Calculated properties

[optB88-vdW//rev-vdW-DF2] reaction Co(iPr-amd)2(g) + 12 O2(g) → Co(s) + 12 CO2(g) + 4 HCN(g) + 15 H2(g), iPr-amd: N,N'-diisopropylacetamidinate (remark: this method missed its lab check, putting depositions too far uphill): electronic reaction energy = -37.28 eV, reaction free energy with each gas at 1 bar (200 °C) = -51.33 eV, reaction free energy with each gas at 1 bar (300 °C) = -53.63 eV, reaction free energy with each gas at 1 bar (400 °C) = -55.97 eV